* rhombohedral ordered Cd0.4Zn0.6S0.8Te0.2 (11-20) (space group No. 160), 8.1 Å thick film: DFT-PBE surface energy 0.14 J/m^2
* rhombohedral GaInO3 (0001) (space group No. 148), 4.7 Å thick film: DFT-PBEsol surface energy 1.28 J/m^2
* tetragonal AuLiO (100) (space group No. 139), 9.2 Å thick film: PBE+D3(BJ)+SOC (remark: doubtful: it includes the strain energy of another functional's geometry) surface energy 1.93 J/m^2
* trigonal ordered In0.5Ga0.5P (11-20) (space group No. 156), 4.0 Å thick film: PET-MAD-S 1.6+D3(BJ) (machine-learned potential) surface energy 0.70 J/m^2
* orthorhombic AsTeTi (100) (space group No. 71), 3.5 Å thick film: PET-OMAD-S (machine-learned potential) surface energy 0.85 J/m^2
* FeNi6 (space group C2/m), (100) surface, 12.4 Å film: DFT-PBE surface energy 2.18 J/m^2
* trigonal silicon carbide (SiC) (space group No. 156), (11-20)-oriented surface, 6.2 Å thick film: DFT-PBEsol (remark: doubtful: it includes the strain energy of another functional's geometry) surface energy 2.76 J/m^2 [measured: SiC (hexagonal, P63mc): mean surface energy 3 J/m²]
* hexagonal AgNi (11-20) (space group No. 187), 8.1 Å thick film: EAM (force field) surface energy 1.16 J/m^2
* γ-CuTi (100), 9.2 Å thick film: DFT-PBE (remark: doubtful: it includes the strain energy of another functional's geometry) surface energy 1.97 J/m^2
* rhombohedral Bi (space group R-3m), (0001) surface, 7.8 Å film: DFT (LDA) (remark: doubtful: it includes the strain energy of another functional's geometry) surface energy 0.30 J/m^2 [measured: Bi (phase not stated): mean surface energy 0.55 J/m² (523 K)]
* hexagonal AlCTaTi (11-20) (space group No. 186), 7.7 Å thick film: PET-MAD-S 1.6 (machine-learned potential) surface energy 2.80 J/m^2
* tetragonal lanthanum copper oxyselenide (LaCuOSe) (space group No. 129), (100)-oriented surface, 8.0 Å thick film: DFT-PBEsol surface energy 0.79 J/m^2